We ran hybrid DFT (HSE06) on the V_{Al}-V_{O} associate in theta-Al2O3 (charge +2, spin 3/2, on the Al site with 4 O at a mean 1.77 Å and the O site with 3 Al at a mean 1.83 Å, about Cs symmetry, nucleus: Al with 4 O at 1.75 to 1.80 Å, 3.39 Å from the atom with the most spin, mean of 2 alike) (remark: the ground state is unsure) and found that its ²⁷Al C_Q is -8.50 MHz, its asymmetry parameter of the electric-field-gradient (EFG) tensor is 0.39, its Voronoi spin population of the atom is -0.003 electrons, its PAW-sphere s spin population of the atom is -0.002 electrons, its PAW-sphere p spin population of the atom is -0.003 electrons and its d-orbital spin population in the atom's PAW sphere is 0.001 electrons. When C_{Al} in AlN (charge -2, spin 1/2, about Cs symmetry, nucleus: Al with 4 N at 1.89 to 1.98 Å and 1 C at 2.13 Å, 2.13 Å from the atom with the most spin, mean of 2 alike) is calculated with r2SCAN on HSE06 geometries (remark: this charge is never the stable one), the ²⁷Al C_Q is -2.54 MHz and the Voronoi spin population of the atom is 0.011 electrons.